Compound  Space group  Case  Method  Remark  Result
AgTe3  Im-3m  -  revPBE+D3(BJ)  doubtful  density of states within about 0.4 eV of the Fermi level 0.496 states/eV per atom
ZrTi2O  Cmmm  W substitutional on Zr (14-fold site), W doping level: 25%  PBE  -  density of states within about 0.4 eV of the Fermi level 0.799 states/eV per atom
WMoGeSi3  P4mm  Pb substitutional on Mo, sublattice concentration 1/4  MS2  -  density of states within about 0.4 eV of the Fermi level 0.329 states/eV per atom
L10 NiFe  P4/mmm  neutral vacant Fe site, 32 atoms/cell  r2SCAN  -  density of states within about 0.4 eV of the Fermi level 0.648 states/eV per atom; spin polarisation near the Fermi level -59.93 %; net spin moment of the cell 54.63 μB; largest spin moment on one atom 3.099 μB
CuZnO2  P3m1  F substitutional on O (site 2 of 6), sublattice concentration 1/18  r2SCAN  -  density of states within about 0.4 eV of the Fermi level 0.600 states/eV per atom
hcp Li  P6_3/mmc  -  r2SCAN  -  density of states within about 0.4 eV of the Fermi level 0.443 states/eV per atom
Ag6Pb6Au2BiSb  Amm2  -  revPBE  -  density of states within about 0.4 eV of the Fermi level 0.362 states/eV per atom
CoCu  P-6m2  -  PBEsol  -  density of states within about 0.4 eV of the Fermi level 1.046 states/eV per atom; spin polarisation near the Fermi level -62.63 %; largest spin moment on one atom 1.481 μB
TiMoRh3Co3  P4mm  -  PBE  -  density of states within about 0.4 eV of the Fermi level 0.884 states/eV per atom
SnGe  Imm2  -  r²SCAN+rVV10  -  density of states within about 0.4 eV of the Fermi level 0.088 states/eV per atom
In4PNAs2  Pm  -  PBEsol  -  density of states within about 0.4 eV of the Fermi level 0.152 states/eV per atom; energy of mixing from In2PAs and In2NAs in the R3m structure 23.21 meV/atom
Li3Al2  R-3m  -  LDA  -  density of states within about 0.4 eV of the Fermi level 0.193 states/eV per atom
Ga2AlAs2N  Pm  -  PBEsol  -  density of states within about 0.4 eV of the Fermi level 0.107 states/eV per atom; energy of mixing from Ga2AlN3 and Ga2AlAs3 in the Pm structure 228.3 meV/atom
hcp Ir  P6_3/mmc  substitutional Au, sublattice concentration 1/36  r2SCAN  -  density of states within about 0.4 eV of the Fermi level 1.130 states/eV per atom
LaBC  I4mm  neutral C vacancy, 24-atom cell  PBEsol  -  density of states within about 0.4 eV of the Fermi level 0.427 states/eV per atom
CoNi2Si6  Immm  neutral Co-on-Ni antisite, 36 atoms/cell  SCAN  -  density of states within about 0.4 eV of the Fermi level 0.153 states/eV per atom